Task: estimate the HSE06 result for a thin (11-20)-oriented layer of SrAl2H2 (about 14 Å thick, with Cl for the outermost H).
Answer: work function φ 4.35 eV

Task: estimate the r2SCAN result for the orthorhombic Mo6Ag(001) surface (#69) (15.8 Å film).
Answer: mean nearest-neighbour (NN) spacing 2.680 Å, film thickness (nucleus to nucleus) 13.47 Å and minimum distance between any two atoms 2.656 Å